DFT results

Within r2SCAN+SOC, hole transport in Cu1 In1 Mo2 O8 (space group #15) (remark: The undoped crystal's own electrons and holes change the coefficient by 10 μV/K or more up to 10¹⁹ per cm³ at 600 K and up to 10²⁰ at 900 K, and the second set's often at heavier doping and lower temperature too. Those values, of which some even have their sign reversed, hang on the gap, and on giving electrons and holes the same relaxation time. r2SCAN usually makes a gap too narrow. HSE06 gives these bands a gap of 1.18 eV) is found to have a S (900 K, doping 1e+18 cm⁻³) of -142 uV/K, a S (900 K, doping 1e+19 cm⁻³) of -105 uV/K, a S (900 K, doping 1e+20 cm⁻³) of 191 uV/K and a S (900 K, doping 1e+21 cm⁻³) of 186 uV/K.

Within HSE06+SOC, electrons in SrBi2B4O10 (space group P-1) (remark: The electrons are so heavy that they may hop rather than move in bands, which the calculation assumes) is found to have a S (900 K, doping 1e+18 cm⁻³) of -748 uV/K, a S (900 K, doping 1e+19 cm⁻³) of -549 uV/K, a S (900 K, doping 1e+20 cm⁻³) of -350 uV/K and a S (900 K, doping 1e+21 cm⁻³) of -148 uV/K.